Calculated properties

When HfPd2 (space group I4/mmm) is calculated with r2SCAN, the reflectance (450 nm) is 37 %, the reflectance (550 nm) is 37 %, the reflectance (633 nm) is 37 % and the reflectance (650 nm) is 38 %.